compound, theory, remark, result
amorphous Hf53Al39Nb8 oxide, r2SCAN+rVV10, a learned potential made the glass, mean Z*_Al 3.02 e; mean Z*_Hf 4.85 e; mean Z*_Nb 5.38 e; mean Z*_O -2.26 e
"melt-quenched amorphous SiYON (29.2 at.% Si, 10.8 at.% Y, 31.2 at.% O and 28.8 at.% N)", r2SCAN+rVV10, a learned potential made the glass, mean Z*_N -2.40 e; mean Z*_O -2.08 e; mean Z*_Si 3.23 e; mean Z*_Y 3.69 e
"melt-quenched amorphous Te-Si-Ge (36 at.% Si and 24 at.% Ge, balance Te)", r2SCAN+rVV10, a learned potential made the glass, mean Z*_Ge 1.02 e; mean Z*_Si 0.75 e; mean Z*_Te -1.29 e
"melt-quenched amorphous SiYCaON (30.4 at.% Si, 7.1 at.% Y, 2 at.% Ca, 34.5 at.% O and 26 at.% N)", r2SCAN+rVV10, a learned potential made the glass, mean Z*_Ca 2.49 e; mean Z*_N -2.29 e; mean Z*_O -1.97 e; mean Z*_Si 3.18 e; mean Z*_Y 3.62 e
"melt-quenched amorphous lutetium hafnium titanium oxide (Hf/(Lu+Hf+Ti) = 0.34, Ti/(Lu+Hf+Ti) = 0.29)", r2SCAN+rVV10, a learned potential made the glass, mean Z*_Hf 5.04 e; mean Z*_Lu 3.79 e; mean Z*_O -2.43 e; mean Z*_Ti 4.52 e
amorphous In64Sn36 oxide, r2SCAN+rVV10, a learned potential made the glass, mean Z*_In 3.29 e; mean Z*_O -2.12 e; mean Z*_Sn 4.03 e
amorphous Al71Ti29 oxide, r2SCAN+rVV10, a learned potential made the glass, mean Z*_Al 2.99 e; mean Z*_O -2.06 e; mean Z*_Ti 4.39 e
melt-quenched amorphous lanthanum aluminum oxide (La0.65Al0.35O1.5), r2SCAN+rVV10, a learned potential made the glass, mean Z*_Al 2.64 e; mean Z*_La 3.99 e; mean Z*_O -2.34 e
melt-quenched amorphous silicon phosphorus oxide (Si0.78P0.22O2.11), r2SCAN+rVV10, a learned potential made the glass, mean Z*_O -1.58 e; mean Z*_P 3.41 e; mean Z*_Si 3.31 e
"melt-quenched amorphous Te-Ga-Ge-As (30 at.% Ga, 14 at.% Ge and 6 at.% As, balance Te)", r2SCAN+rVV10, a learned potential made the glass, mean Z*_As -0.87 e; mean Z*_Ga 2.31 e; mean Z*_Ge 1.65 e; mean Z*_Te -1.75 e
amorphous Ti74Ta19Ba7 oxide, r2SCAN+rVV10, a learned potential made the glass, mean Z*_Ba 2.98 e; mean Z*_O -2.61 e; mean Z*_Ta 6.45 e; mean Z*_Ti 5.22 e
amorphous Zr58Hf27La15 oxynitride with 28% N, r2SCAN+rVV10, a learned potential made the glass, mean Z*_Hf 4.90 e; mean Z*_La 4.35 e; mean Z*_N -3.33 e; mean Z*_O -2.70 e; mean Z*_Zr 5.00 e
melt-quenched amorphous silicon boron oxide (B/(Si+B) = 0.45), r2SCAN+rVV10, a learned potential made the glass, mean Z*_B 2.25 e; mean Z*_O -1.57 e; mean Z*_Si 3.24 e
amorphous Si71La19Sr10 oxide, r2SCAN+rVV10, a learned potential made the glass, mean Z*_La 3.84 e; mean Z*_O -1.81 e; mean Z*_Si 3.23 e; mean Z*_Sr 2.46 e
amorphous Hf48Sc23Al19La10 oxide, r2SCAN+rVV10, a learned potential made the glass, mean Z*_Al 2.97 e; mean Z*_Hf 4.79 e; mean Z*_La 4.22 e; mean Z*_O -2.39 e; mean Z*_Sc 3.74 e
"melt-quenched amorphous silicon boron phosphorus oxide (B/(Si+B+P) = 0.37, P/(Si+B+P) = 0.12)", r2SCAN+rVV10, a learned potential made the glass, mean Z*_B 2.29 e; mean Z*_O -1.57 e; mean Z*_P 3.46 e; mean Z*_Si 3.27 e